Computed values

PBE0-D3(BJ)/SMD//B3LYP-D4 predicts that the aqueous cleavage of the Ge-O bond of Ge(OH)2F-OSiH3 (a cluster model of SiGe's oxide) by HF with H3O⁺ (3 further explicit waters, etchant at 1 mol/L, its parts already together, associative path) (remark: this method missed its lab check) has a reactant-complex free energy at 25 °C, referenced to the free reactants of 24.8 kJ/mol, a G(first intermediate, adduct) − G(separated reactants) at 25 °C of 19.6 kJ/mol, a ΔG(IM2) relative to isolated reactants (adduct, T = 25 °C) of 3.1 kJ/mol, a ΔG(TS3) vs. separated reactants (Ge–O formation, H transfer, 25 °C) of 40.0 kJ/mol, a Gibbs free energy change for forming the third intermediate (adduct) from the isolated reactants at 25 °C of 8.5 kJ/mol and a Gibbs energy ΔG of the 2-fold H-transfer transition state TS4 referenced to the separate reactants at 25 °C of 21.6 kJ/mol.

CCSD(T)//ωB97X-D3(BJ) predicts that the gas-phase dissociative ionization e⁻ + SeCl(SMe) → SeCl + SMe⁺ + 2 e⁻ (remark: not checked against measurements) has a thermochemical onset at 0 K of 11.64 eV.

r2SCAN on r2SCAN+rVV10 geometries predicts that a surface Si atom (bonded to H, 4 Ni and Si; 0.1 Å above the adsorbate-free surface's top heavy atom) beside reacted SiH3 (split into SiH2 (on Ni and Si) and H (on Si)) on clean NiSi(010) slab (Miller indices referred to the Pnma cell with b shortest) (coverage 0.89 per nm²) (remark: the thin slab distorts; the surface is metastable, as it has a lower form; other products may be lower) has a ground-state Bader charge of Si of 0.98 e and a net Bader charge of the core-ionized silicon atom, core-hole charge included of 0.06 e.

ωB97M-V//ωB97X-D3(BJ) predicts that gaseous IrS2 (name: iridium disulfide) (remark: spin-contaminated; a ground state's spin is unsure) has a positive-ion energy change on relaxing from the neutral's geometry (ion undergoes rearrangement) of -0.54 eV.

DFT-r2SCAN gives an In atom (bonded to 4 O and 1 H; to 5 O without the defect; 2.14 Å from the defect) at an O vacancy holding two H (charge +2; as one H on metal and a hydroxyl; the missing O was bonded to 4 In; nearest metals In at 2.1 Å, In at 2.2 Å, In at 2.7 Å, In at 3.1 Å and In at 3.5 Å) in a-InZnO (In:Zn = 2:1) (remark: not checked against measurements; a learned potential made the glass; without the cell's charged background, about 0.2 eV higher per unit of positive charge; with the core hole its sign may differ) an initial-state chemical shift of the In 1s binding energy from its mean in the defect-free film of 0.17 eV and a ΔE_B(In 1s, initial state) with respect to the same site in the defect-free cell of 0.42 eV.

DFT-r2SCAN predicts that an O atom (neighbours Ga at 1.86 Å (which has 4 O), Zn at 1.99 Å (4 O), In at 2.13 Å (5 O); 1.7 Å from the defect) at an O vacancy (charge +2; the missing O was bonded to 1 In, 1 Ga and 1 Zn; nearest metals Zn at 2.0 Å, In at 2.3 Å, Ga at 2.9 Å, Zn at 3.2 Å and Ga at 3.3 Å) in a-InGaZnO₄ at a low density of 4.75 g/cm³ (remark: such values missed their lab check; a learned potential made the glass) has a nuclear quadrupole coupling constant C_Q of ¹⁷O of 5.65 MHz and an asymmetry parameter η of the electric field gradient tensor of 0.49.

LAK on r2SCAN geometries predicts that an In atom (with a share of the trapped electrons; neighbours O at 2.15, 2.19, 2.19 and 2.19 Å; nearest metal Zn at 2.76 Å; 1.76 Å from the defect) at an O vacancy (charge 0; the missing O was bonded to 1 In, 1 Ga and 1 Zn; nearest metals Zn at 1.7 Å, In at 1.8 Å, Ga at 2.4 Å, Zn at 2.9 Å and In at 3.2 Å) in amorphous 2:1:2 indium-gallium-zinc oxide (remark: such values missed their lab check, which had only other elements; a learned potential made the glass) has a ¹¹⁵In quadrupole coupling C_Q (eQV_zz/h) of 337 MHz and an asymmetry parameter η of the electric field gradient tensor of 0.21.

DFT-r2SCAN gives polar orthorhombic (Pca21) HfO2 with Te on 3.12% of the cation sites (stress-free, one quasi-random Hf31TeO64 cell, uniform polarization reversal through the tetragonal structure) (remark: not checked against measurements) a switching barrier E_b of 93.9 meV per formula unit, an end-point energy difference of the switching path (final minus initial) at fixed dopant arrangement of 0.1 meV per formula unit and a P_sp (half the switching charge along c) of 49.9 μC/cm².

DFT-PBEsol gives a lone copper adatom at an A step on Cu(111) whose edge has silicon in every second site (remark: the same calculation in r2SCAN+rVV10 missed its lab check on barriers; the added element's arrangement is assumed) an upper-terrace diffusion barrier (hopping) of 0.092 eV, a hop barrier for an adatom attached at the step's foot, moving along the step of 0.445 eV, a downhill hopping barrier across the step, from the upper edge of 0.292 eV, an ES barrier for descent by hopping, E_saddle(step) − E_saddle(terrace) of 0.247 eV, an interlayer diffusion barrier by the exchange (push-out) mechanism, from the upper step edge of 0.221 eV and an excess energy of the exchange-descent transition state over the terrace-diffusion transition state of 0.176 eV.

optB88-vdW//rev-vdW-DF2 predicts that the surface step CHNC(CH₃)NC* + O* → CNC(CH₃)NC* + OH* on the (0001) face of cobalt (remark: the same calculation in rev-vdW-DF2 missed its lab check) has an activation energy relative to the separately adsorbed reactants of 1.13 eV.

HSE06 on r2SCAN geometries gives an O atom (neighbours Ga at 1.86 Å (which has 4 O), Ga at 1.95 Å (4 O), Ga at 2.02 Å (4 O); 2.91 Å from the defect) at an O vacancy (charge +1; the missing O was bonded to 2 Ga and 1 Zn; nearest metals Ga at 1.8 Å, Ga at 2.1 Å, Zn at 2.4 Å, Ga at 2.8 Å and Ga at 3.2 Å) in a-GaZnO (Ga:Zn = 5:1) (remark: not checked against measurements; a learned potential made the glass; this form is never the stable one in HSE06) a ¹⁷O isotropic hfcc of -152 MHz, a principal ¹⁷O hyperfine coupling constant of smallest magnitude of -143 MHz, an intermediate-magnitude principal value of the ¹⁷O hyperfine tensor of -144 MHz and a ¹⁷O hyperfine principal value (largest in magnitude) of -168 MHz.

r2SCAN+rVV10 predicts that the clean Mo(110) surface after uptake of 7.2 Br atoms/nm² (0.84 nm² cell) has a number of back bonds broken in the simulation cell of 0.0.

DFT-r2SCAN gives H at an interstitial site in amorphous In-Ga-Zn oxide (In:Ga:Zn = 3:2:1 at. ratio) (mean over O sites bonded to 2 Ga + 1 Zn) (remark: a learned potential made the glass; not checked against measurements) an E − ⟨E⟩ over O sites at q = +1 of 0.11 eV.

scalar-relativistic MP2 gives an isolated neutral Ni–Sr atom pair (lowest electronic state found, head-on collision, by centre-of-mass energy) (remark: not checked against measurements) an apsis of the collision at 100 eV of 1.007 Å, an apsis of the collision at 300 eV of 0.800 Å, an apsis of the collision at 1000 eV of 0.593 Å and an apsis of the collision at 3000 eV of 0.4123 Å.

rev-vdW-DF2 predicts that the reaction Ti(N(CH3)2)4(g) + 1/2 [Al(N(CH3)2)3]2(g) + 1/2 H2(g) → TiAl(s) + 4 HN(CH3)2(g) + 3 CH3NCH2(g) (remark: this method missed its lab check, putting depositions too far uphill) has a reaction energy (electronic) of 6.23 eV, a thermodynamic driving force as ΔG of reaction at 200 °C, each gas at 1 bar of 2.18 eV, a thermodynamic driving force as ΔG of reaction at 300 °C, each gas at 1 bar of 1.38 eV and a thermodynamic driving force as ΔG of reaction at 400 °C, each gas at 1 bar of 0.59 eV.

PBEsol + Boltzmann transport with a constant mean free path predicts that orthorhombic Li₄La₃Ge₄ (space group #71) (r2SCAN structure, axes a < b < c) (remark: not checked against measurements) has an orbital contribution to the transverse MR ratio (3-axis avg., B·λ = 100 T·nm) of 2.7 %, an orbital contribution to the transverse MR ratio (3-axis avg., B·λ = 1000 T·nm) of 61 %, a longitudinal Lorentz-force magnetoresistance Δρ/ρ_0 (three-axis mean, B × mean free path = 100 T nm) of 0.97 % and a longitudinal Lorentz-force magnetoresistance Δρ/ρ_0 (three-axis mean, B × mean free path = 1000 T nm) of 17 %.

ωB97M-V//ωB97X-D3(BJ) gives the gas-phase dissociation PdCpF⁺ → PdCp⁺ + F (remark: not checked against measurements) an E_diss at 0 K of 2.65 eV.

DFT-r2SCAN gives the H interstitial complexed with a C vacancy (Hᵢ–V(C)) in 4H-silicon carbide (space group #186) (4H polytype, charge +3, on the C site with 4 Si at 1.89 Å, atom: Si with 3 C at 1.82 Å, 2.2 Å from the defect) (remark: the vacancy's electrons may be shared out unevenly) a ground-state Bader charge of Si of 2.53 e and a Si Bader charge variation ΔQ with respect to the perfect lattice of -0.20 e.

CCSD(T)//ωB97X-D3(BJ) predicts that the gas-phase dissociative electron attachment e⁻ + AlMe(O2CH) → AlMe + O2CH⁻ (remark: not checked against measurements) has a thermochemical onset at 0 K of 0.72 eV.

rev-vdW-DF2 gives Rh7B3 (space group P63mc) a cell volume per atom of 11.7 Å3/atom.

ωB97M-V//r2SCAN+rVV10 predicts that the reaction [C7H17NO2Si]H* + Ru(EtCp)2 → [C7H17NO2Si]Ru(EtCp)* + EtCpH (Ru(EtCp)2 = bis(ethylcyclopentadienyl)ruthenium) at a full inhibitor layer of (3-aminopropyl)triethoxysilane (bound by APTES + H* → SiC7H18NO2* + C2H6O; 1.4 per nm²), less one molecule per cell, on amorphous SiO2 with 4.1 OH per nm² (1.45 nm² cell) (remark: not checked against measurements; one patch of a glass that a learned potential made; other bonds change too; the separated products may be too high; the slab has a lower form) has a ΔE_rxn (separated reactants → separated products) of 2.66 eV.

HSE06 ΔSCF on r2SCAN+rVV10 geometries gives a surface Zr atom (bonded to 6 O, and to N of the adsorbate; 1.5 Å below the adsorbate-free surface's top heavy atom; one of 2 alike) beside the adsorbed product of the step O-Zr(C5H5)(NMe2)2* + O3 → O-Zr(NMe2)2(C5H5O3)* (earlier: ZrCp(NMe2)3 binds at O-H and loses NMe2 as HNMe2) on monoclinic ZrO₂(-111) hydroxylated to 4.5 bridged OH groups/nm² (coverage 0.75 per nm²) (remark: its lab check passed, but had no case like this; its calibration, in a metal, may not carry over; the product may have lower forms; less sure for a transition metal in a compound) a Zr 3d5/2 core-electron binding energy (CEBE) from the adsorbate-free substrate's vacuum level on a scale anchored to one measured line of 186.04 eV.

HSE06 ΔSCF on r2SCAN+rVV10 geometries gives a surface Hf atom (bonded to 6 O, and to Cl of the adsorbate; 1.6 Å below the adsorbate-free surface's top heavy atom; one of 2 alike) beside the adsorbed product of the step O-H* + TiCl4 → O-TiCl3* + HCl on hydroxylated monoclinic HfO2(-111), with 2.3 terminal OH and 2.3 bridging OH per nm² (coverage 0.76 per nm²) (remark: its lab check passed, but had no case like this; its calibration, in a metal, may not carry over; the product may have lower forms; less sure for a transition metal in a compound) a Hf 4f7/2 core-electron binding energy (CEBE) from the adsorbate-free substrate's vacuum level on a scale anchored to one measured line of 21.56 eV.

PBEsol with spin–orbit coupling + Landauer transport gives the Ni impurity in a Σ7 [-111](321) symmetric tilt boundary of BCC W (substituting for W, 5.32 solute atoms per nm²) (remark: the same calculation in r2SCAN missed its lab check on pure metals' clean boundaries; the solute changed the boundary's structure; may not be converged) an increase in resistance-area product over the clean boundary of 0.32 fΩ m², a Sharvin-corrected specific resistance of 1.60 fΩ m², a mean electron reflection probability of 55.4 % and a Landauer conductance per unit cross-sectional area of 0.3457 ×10¹⁵ S/m².